compound  case  method  remark  result
F/H-terminated AlN(10-10) (one F per surface Al, one H per surface N)  etch step *Al + *NH2 + HF(g) → *Al-F + NH3(g) (HF turning NH2 into NH3; once the site has reacted with 1 HF), lateral cell size: 0.93 nm²  HSE06-D3(BJ)//r²SCAN+rVV10  not checked against measurements; a higher saddle may lie on the way; the saddle covers only a later part of the step; the saddle covers only part of the step  activation energy of the reverse reaction starting from the adsorbed products 1.60 eV
α-cristobalite SiO2(101) surface with 4.9 single silanol groups/nm²  reaction O-H* + Ti(NEtMe)4 → O-Ti(NEtMe)3* + HNEtMe (first ligand exchange), computational cell spanning 1.63 nm^2  rev-vdW-DF2//r²SCAN+rVV10  r2SCAN+rVV10 missed its lab check on barriers; a higher saddle may lie on the way; the saddle covers only a later part of the step; the saddle covers only part of the step  reverse barrier height measured from the adsorbed product state 0.56 eV
Si(100)-(2×1) passivated with one Cl per dimer atom (two per dimer)  etch step (*O)2(*SiCl)SiCl + Cl(g) → (*O)(*SiCl)SiCl2 + *O• (Cl• breaking the Si-O back bond, from the Si side; O inserted in two of its back bonds), in-plane supercell area: 1.18 nm2  rev-vdW-DF2//r²SCAN+rVV10  r2SCAN+rVV10 missed its lab check on barriers; a lower path may exist; any barrier to the etchant's arrival is left out; its electronic state is in doubt; other bonds change too; semilocal DFT tends to lower or remove radicals' barriers; the saddle covers only a later part of the step; the saddle covers only part of the step  backward reaction barrier 1.04 eV
unsaturated bond on a Si atom bonded to three other Si atoms, close to the interface of HfO2 on Si(001)  0.7 Å into the Si from interface 2, the lower (001) face of Si against HfO2, total charge 0, reaction: Si• + HF → Si-F + H  RPBE  one path at one site in one model; the released atom ends up bonded, not free; more than one step, with one saddle converged; a carrier stays in the bands, so the reacting atoms have another charge; not checked against measurements  activation energy for the reverse reaction, Ea,r 0.95 eV